DFT results

r2SCAN + Kubo-Greenwood on PBEsol geometries gives a random distribution of nitrogen vacancies in hafnium mononitride (HfN) in #225 (12% of N sites, equivalent to 5.8 per 100 total lattice sites, no thermal vibrations, isotropic average) (remark: not checked against measurements) a ρ_0 of 70.3 μΩ cm and a residual resistivity per unit defect concentration of 12 μΩ cm per % of sites.